Simulation summary

M-phase (P21/c) ZrO<sub>2</sub> (-101) film with 8 layers of metal ions and vacuum on both sides, 2×1 lateral cell, bare surfaces
functional: r2SCAN+rVV10
remark: not checked against measurements
ECN of cation layer 1 from each surface, averaged over the two sides: 4.8
ECN of cation layer 2 from each surface, averaged over the two sides: 6.8
ECN of cation layer 3 from each surface, averaged over the two sides: 6.9
ECN of cation layer 4 from each surface, averaged over the two sides: 6.8

rutile germanium oxide [#136], Ga on the Ge site, 1E20 defects/cc, defect charge -1, free-carrier scattering off
functional: PBEsol (partly with r2SCAN force constants) + T-matrix and Boltzmann transport
remark: the same calculation in r2SCAN missed its lab check on dopants that give free carriers; the defect's scattering is probably a little low
average phonon-defect scattering rate at 1.5 THz: 0.028 ns⁻¹
average phonon-defect scattering rate at 2 THz: 0.090 ns⁻¹
average phonon-defect scattering rate at 3 THz: 0.71 ns⁻¹
average phonon-defect scattering rate at 4 THz: 6.4 ns⁻¹
average phonon-defect scattering rate at 6 THz: 16 ns⁻¹
average phonon-defect scattering rate at 8 THz: 26 ns⁻¹

bare β-Ga2O3(010), O atom (in C5HF6O2; bonded to C, and to Ga of the surface) of reacted hexafluoroacetylacetone (enol) (split into C5HF6O2 (on Ga and O) and H (on O)), coverage 0.73 per nm²
functional: HSE06 ΔSCF on r2SCAN+rVV10 geometries
remark: not checked against measurements; the surface is metastable, as it has a lower form; other products may be lower
core-level O 1s binding-energy shift (relative to O bonded to C in gaseous Hhfac): -1.51 eV

amorphous In-Ga-Zn oxide (In:Ga:Zn = 2:1:2), Zn atom (bonded to 4 O; 3.78 Å from the defect) at an O vacancy (charge 0; the missing O was bonded to 2 Ga and 1 Zn; nearest metals Ga at 1.4 Å, Ga at 1.7 Å, Zn at 2.0 Å, Zn at 3.0 Å and In at 3.2 Å)
functional: LAK on r2SCAN geometries
remark: such values missed their lab check; a learned potential made the glass
C_Q(⁶⁷Zn): 16.1 MHz

Gd,Ti-codoped polar orthorhombic (Pca2_1) Hf<sub>0.5</sub>Zr<sub>0.5</sub>O<sub>2</sub> with Gd on 12.5% and Ti on 6.25% of the cation sites and compensating vacancies on 3.12% of the O sites, stress-free, Hf<sub>13</sub>Zr<sub>13</sub>Gd<sub>4</sub>Ti<sub>2</sub>O<sub>62</sub> SQS supercell, one configuration
functional: r2SCAN+rVV10
remark: the polar phase is strongly distorted
mean Gd charge state from Bader partitioning, positive for electron loss: 2.21 e
mean Hf charge state from Bader partitioning, positive for electron loss: 2.72 e
mean Zr charge state from Bader partitioning, positive for electron loss: 2.68 e
mean Ti charge state from Bader partitioning, positive for electron loss: 2.33 e
mean O charge state from Bader partitioning, positive for electron loss: -1.35 e

Ta2N [P-31m], interstitial O, most stable site, O next to 6 Ta and 2 N
functional: r2SCAN meta-GGA
smallest ħω of the three localized O modes in a rigid host lattice: 48 meV
ħω_2 of O in the frozen host (ω<sub>1</sub> ≤ ω<sub>2</sub> ≤ ω<sub>3</sub>): 48 meV
highest vibrational mode energy ħω of O (host atoms fixed): 62 meV

single nitrogen atom on a pristine suspended single-layer 1H-MoS<sub>2</sub> membrane, at its landing site
functional: HSE06-D3(BJ) on r2SCAN+rVV10 geometries
total spin magnetic moment: 1 μB
calculated band gap at Γ for a periodic sheet of 81 atoms: 1.41 eV

polar orthorhombic (Pca21) HfO2 with Sr on 6.25% of the cation sites and compensating vacancies on 3.12% of the O sites, stress-free, one quasi-random Hf30Sr2O62 cell
functional: r2SCAN meta-GGA
remark: not checked against measurements
calculated band gap E<sub>g</sub> (counting any defect levels): 4.15 eV

second transition state in the aqueous oxidation of the Ge-Si bond of Ge(SiH3)F2-SiH3 (a cluster model of SiGe) by HO2⁻, 3 further explicit waters, etchant at 1 mol/L, multistep oxidation; at this point: Si-O forms, Ge-Si breaks and Ge-O breaks
functional: ωB97M-V/SMD//B3LYP-D4
Wiberg bond index of the Ge–Si bond to the leaving group: 0.83
IAO charge on the central Ge atom: 0.91 e
net atomic charge of the leaving Si from IAO population analysis: 0.53 e

titanium disilicide [#70], migration of the Rh interstitial, lattice parameters a < b < c
functional: optB86b-vdW on r2SCAN geometries
remark: not checked against measurements
3D migration barrier: 1.01 eV
solution energy at the highest saddle point, relative to bulk Rh: 2.57 eV

a-SiO<sub>2</sub> with an OH site density of 4.1 sites/nm², reaction O-[C4H12NSi]* + Ru(EtCp)2 → O-Ru(EtCp)* + [C4H12NSi]EtCp (Ru(EtCp)2 = bis(ethylcyclopentadienyl)ruthenium) at a full inhibitor layer of bis(dimethylamino)dimethylsilane (bound by SiMe2(NMe2)2 + H* → SiC4H12N* + C2H7N; 2.1 per nm²), at a gas pressure of 10 Pa, in a 1.45 nm² simulation cell
functional: transition-state theory on r2SCAN+rVV10
remark: not checked against measurements; from a constrained structure, not a true saddle; one patch of a glass that a learned potential made; the final products' energy is unknown; the slab has a lower form; with estimated vibrations
log10(net TOF / s⁻¹) at 150 °C, without competing reactions: -45.5
log10(net TOF / s⁻¹) at 250 °C, without competing reactions: -37.5
log10(net TOF / s⁻¹) at 350 °C, without competing reactions: -32.0

breaking of the B-O bond of [BF<sub>2</sub>(OH)-OH]⁻ with HF as the aqueous etchant, dissociative reaction path, 1 M etchant, 3 added explicit waters
functional: PBE0-D3(BJ)/SMD//B3LYP-D4
remark: this method missed its lab check; no saddle was found, so a constrained structure stands in for it
Gibbs energy of the first transition state relative to the separated reactants (B-O breaks, 25 °C): 52.4 kJ/mol
ΔG of TS2 vs. separated reactants (B–F formation, 25 °C): 60.9 kJ/mol